[r2SCAN meta-GGA] PbLa2S4 (lead lanthanum sulfide) in I-42d: V/N = 24.5 A^3/atom
[r2SCAN meta-GGA] LuRh2B2 (lutetium rhodium boride) in I4/mmm, (1 1 6) surface plane: WF = 3.88 eV
[r2SCAN+rVV10] Ni2AlSe4 (nickel aluminum selenide) in R-3m: site magnetic moment (max.) = 1.26 μB, magnetization = 0.00 T
[r2SCAN meta-GGA] ZnBe2Te3 in Cc: formation energy from the elements = -0.49 eV per atom
[r2SCAN+rVV10] ordered ZnSn0.5Si0.5N2(2 1 0) in Pna2_1: surface energy σ = 1.93 J m-2
[r2SCAN+rVV10] 2H-YCuO2(11-20) in P6_3/mmc, against: GaAs: ionization potential (semilocal DFT) = 4.21 eV, electron affinity at the semilocal level = 1.27 eV
[r2SCAN meta-GGA] Zr-Ti-Al compound Zr2Ti19Al39 in Pmmm: site magnetic moment (max.) = 0.51 μB, spin polarization ratio at the Fermi energy (absolute value) = 2 %
[r2SCAN meta-GGA] NbGa2 in Pnma: net magnetization = 0.00 μB per atom
[rev-vdW-DF2] Tl2BaO2 (thallium barium oxide) in R-3m: net magnetization = 0.00 μB per atom
[vdW-DF3-opt2] CuAlP2Se6 in R3: formation energy from the elements = -0.28 eV per atom
[r2SCAN+rVV10] Ga2SiSe5 in C222_1: net magnetization = 0.00 μB per atom
[HSE06 with spin-orbit coupling where it matters, over all directions] BaMg3Al2Ge2O10Cl2 in C2, carriers: electrons: conduction-band effective mass = 0.40 m_e